Task: estimate the r2SCAN + SOC + Boltzmann transport with a constant mean free path result for NbIr (P4/mmm) (r2SCAN structure) (remark: not checked against measurements; the lattice has imaginary phonons at 295 K in one or more functionals).
Answer: relative resistivity change in a transverse magnetic field (orbital effect, averaged over three axes, B times mean free path of 100 T nm) 0.42 %, relative resistivity change in a transverse magnetic field (orbital effect, averaged over three axes, B times mean free path of 1000 T nm) 13 %, orbital Δρ/ρ (B ∥ I, three-axis average, Bℓ = 100 T nm) 0.14 % and orbital Δρ/ρ (B ∥ I, three-axis average, Bℓ = 1000 T nm) 5.6 %

Task: estimate the LAK + Boltzmann transport with a constant mean free path result for MAX-phase Ti$_{2}$GeC (r2SCAN-relaxed structure) (remark: not checked against measurements).
Answer: relative resistivity change in a transverse magnetic field (orbital effect, averaged over three axes, B times mean free path of 100 T nm) 0.78 %, relative resistivity change in a transverse magnetic field (orbital effect, averaged over three axes, B times mean free path of 1000 T nm) 21 %, orbital Δρ/ρ (B ∥ I, three-axis average, Bℓ = 100 T nm) 0.24 % and orbital Δρ/ρ (B ∥ I, three-axis average, Bℓ = 1000 T nm) 5.9 %